DFT results

[TASK] trigonal Zr3Si5C8 [P3m1, No. 156], B substitutional on C (site 5 of 8), 1 in 24: total magnetic moment per cell = 1.005 μB, largest local spin magnetic moment μ_spin = 0.305 μB
[GGA-PBEsol] CsO3Cl [R3m], Se substituting for Cl, 1 in 7: total magnetic moment per cell = 1 μB, largest local spin magnetic moment μ_spin = 0.192 μB